Computed values

the reaction NH3* → NH2* + H* on Ru(0001) precovered with 1.3 dmbd per nm² (1.59 nm² cell, dmbd: 2,3-dimethylbutadiene) was studied in harmonic transition-state theory on rev-vdW-DF2 (remark: this method missed its lab check on clean surfaces' barriers), where its log10 of the forward rate constant in s⁻¹ at 200 °C equals 2.6, its log10 of the forward rate constant in s⁻¹ at 300 °C equals 4.4, its log10 of the forward rate constant in s⁻¹ at 400 °C equals 5.7 and its log10 of the reverse reaction rate per site in s⁻¹ at unit coverages and 300 °C equals 2.3.

nitrogen substituting for oxygen in amorphous InGaZnO<sub>4</sub> with a low density of 5.24 g/cm³ (Fermi level at the conduction band edge, reference states ½N<sub>2</sub> and ½O<sub>2</sub>, oxygen site with original nearest neighbors Ga (1.82 Å) and In (2.15, 2.19 Å)) was studied in DD-PBE0 (remark: a learned potential made the glass; not checked against measurements, and a related check on crystals missed; one site in one model), where its energy required to form the defect in charge state +1 equals 6.84 eV and its energy required to form the defect in charge state -1 equals 3.94 eV.

A surface Hf atom (bonded to 6 O, and to O of the adsorbate; 1.6 Å below the adsorbate-free surface's top heavy atom; one of 2 alike) beside the adsorbed product of the step O-MoO2Cl* + H2O → O-MoO2(OH)* + HCl (earlier: MoO2Cl2 binds at O-H and loses Cl as HCl) on hydroxylated monoclinic HfO<sub>2</sub>(-111) surface (2.3 terminal OH/nm², 2.3 bridging OH/nm²) (coverage 0.76 × 10¹⁴ cm⁻²) was studied in HSE06 ΔSCF on r2SCAN+rVV10 geometries (remark: its lab check passed, but had no case like this; its calibration, in a metal, may not carry over; the product may have lower forms; less sure for a transition metal in a compound), where its binding energy E<sub>b</sub> of the hafnium 4f7/2 level with respect to the vacuum level of the surface without adsorbates (calibrated to one measured line) equals 21.46 eV.

Ir_6/TiC(100) (clean surface) (most favorable adsorption geometry found, cluster unreacted with the surface) was studied in RPBE (remark: the same calculation in r2SCAN+rVV10 missed its lab check; a larger cell may hold a lower, longer shape), where its energy per atom to break the cluster up completely into isolated adatoms on the surface equals 1.08 eV, its E/atom above the bulk metal equals 1.07 eV, its E<sub>b</sub>/n relative to isolated gas-phase atoms (positive = bound) equals 5.46 eV and its ΔE of fission into supported clusters of size 3 and 3 equals 1.67 eV.

Within rev-vdW-DF2, a parallel vdW bilayer with the lower WSe<sub>2</sub> layer on AbA sites and the upper MoSe<sub>2</sub> layer on CaC sites (site letters run upward, cations lowercase and anions uppercase, layers constrained to equal in-plane lattice constants) (remark: not checked against measurements; sensitive to the choice of valence shells) is found to have a total energy relative to the AbA BcB configuration of 1.17 meV per unit cell and a distance from the top atomic plane of the lower layer to the bottom atomic plane of the upper layer of 3.174 Å.

Within scalar-relativistic LDA, an isolated system of one neutral argon atom and one neutral scandium atom (ΔE = E<sub>pair</sub> − ΣE_atom, lowest electronic state identified) (remark: not checked against measurements) is found to have an interatomic potential at 1.8 Å of 3.861 eV, an interatomic potential at 2 Å of 1.570 eV, an interatomic potential at 2.2 Å of 0.603 eV, an interatomic potential at 2.4 Å of 0.228 eV, an interatomic potential at 2.6 Å of 0.090 eV and an interatomic potential at 2.8 Å of 0.033 eV.

Within LAK on r2SCAN geometries, an O atom (neighbours Zn at 2.02 Å (which has 3 O), Zn at 2.10 Å (4 O), Zn at 2.11 Å (5 O), In at 2.17 Å (5 O); 2.53 Å from the defect) at an O vacancy holding two H (charge 0; as two H on metals; the missing O was bonded to 1 In and 3 Zn; nearest metals Zn at 2.1 Å, Zn at 2.1 Å, Zn at 2.3 Å, In at 2.3 Å and Zn at 3.2 Å) in amorphous InZnO_x (In/Zn = 1/3) (remark: such values missed their lab check; a learned potential made the glass) is found to have a ¹⁷O C_Q of 4.52 MHz and an EFG asymmetry parameter η of 0.52.

adsorbed Ge<sub>2</sub>H<sub>6</sub> on bare Cu(111) (molecular adsorption, coverage 1.14 nm⁻²) was studied in r2SCAN+rVV10 (remark: partly dissociated, with a bond stretched by over 18%; at best metastable, as a reacted form is lower in r2SCAN+rVV10), where its substrate deformation energy E<sub>def</sub>,sub equals 0.15 eV, its ΔE<sub>def</sub> of the adsorbate equals 2.59 eV, its interaction energy of the deformed adsorbate and surface equals -4.03 eV and its ΔE<sub>c</sub>,nl on adsorption (nonlocal dispersion term) equals -0.50 eV.

NbReSi [P-62m] (geometry optimized at the r²SCAN level) was studied in HSE, where its ballistic conductance per unit area across the (0001) plane equals 0.550 ×10¹⁵ S/m², its ballistic conductance per unit area across the (10-10) plane equals 0.272 ×10¹⁵ S/m², its ballistic conductance per unit area across the (11-20) plane equals 0.271 ×10¹⁵ S/m² and its ballistic conductance per unit area across the (10-11) plane equals 0.499 ×10¹⁵ S/m².

Within r2SCAN+rVV10, wurtzite Al0.67Sc0.33N with B on 8.33% of the cation sites (stress-free, one quasi-random Al28Sc16B4N48 cell, lowest unconstrained path found for polarization reversal in 48 formula units) is found to have a cell volume per cation at the saddle point of 22.68 Å³, a transition-state c/a ratio of 1.531 and a theoretical electronic band gap (at the transition state) of 2.8 eV.

A Ga atom (bonded to 4 O; 3.10 Å from the defect) at an O vacancy (charge 0; the missing O was bonded to 2 In and 1 Ga; nearest metals In at 1.7 Å, In at 1.7 Å, Ga at 2.6 Å, Ga at 3.1 Å and Ga at 3.3 Å) in amorphous In-Ga oxide (In:Ga = 2:1) was studied in r²SCAN (remark: such values missed their lab check; a learned potential made the glass; it may ionize in a larger cell), where its nuclear quadrupole coupling constant C_Q of ⁷¹Ga equals 18.0 MHz and its EFG asymmetry parameter η equals 0.55.

MoO2Cl2 adsorbed on hydroxylated wurtzite ZnO(10-10), with 3.0 terminal OH, 3.0 bridging OH and 3.0 H2O per nm² (coverage 0.75 per nm², intact) was studied in r2SCAN+rVV10 (remark: not checked against measurements; at best metastable, as a reacted form is lower in r2SCAN+rVV10; a bond of the surface opens), where its binding energy to the surface (negative if bound) equals -1.36 eV.

Within r2SCAN+rVV10//rev-vdW-DF2, surface decomposition of CH<sub>3</sub>CH* to CH<sub>2</sub>CH* + H* on the Si termination of tetragonal-phase WSi<sub>2</sub>(112) (remark: not checked against measurements; the surface itself rearranges) is found to have a ΔE<sub>rxn</sub> (species adsorbed separately) of -0.08 eV.

the reaction Ti(N(CH3)2)2Cp(NH)* → Ti(N(CH3)2)2(Cp)* + NH* on N/Ti-terminated TiN(100) was studied in rev-vdW-DF2 (remark: this method missed its lab check; only an estimate, as no saddle converged), where its forward barrier E<sub>a</sub>,fwd, referenced to the adsorbed reactant equals 1.76 eV.

Within PBE0-D3(BJ)//ωB97X-D3(BJ), the gas-phase dissociative electron attachment e⁻ + NiCl2(py) → NiCl(py)⁻ + Cl (py: pyridine) (remark: not checked against measurements) is found to have a reaction threshold energy from thermochemistry at 0 K of 2.31 eV.

Within transition-state theory on r2SCAN+rVV10, the reaction [C4H12NSi]* + Ru(dmbd)(CO)3 → [C4H12NSi]Ru(dmbd)(CO)2* + CO (Ru(dmbd)(CO)3 = tricarbonyl(2,3-dimethylbutadiene)ruthenium) at a full inhibitor layer of bis(dimethylamino)dimethylsilane (bound by SiMe2(NMe2)2 + H* → SiC4H12N* + C2H7N; 0.7 per nm²) on methylated amorphous SiO<sub>2</sub> with 2.8 × 10¹⁴ Si-CH<sub>3</sub>/cm² and 1.4 × 10¹⁴ OH/cm² (SiOCH model) (1.45 nm² supercell, gas pressure 10 Pa) (remark: not checked against measurements; an unconfirmed saddle; one patch of a glass that a learned potential made; the slab may have a lower form; with estimated vibrations) is found to have a log₁₀ of the net reaction rate per surface site (s⁻¹) at 150 °C, side reactions ignored of -17.0, a log₁₀ of the net reaction rate per surface site (s⁻¹) at 250 °C, side reactions ignored of -14.3 and a log₁₀ of the net reaction rate per surface site (s⁻¹) at 350 °C, side reactions ignored of -12.4.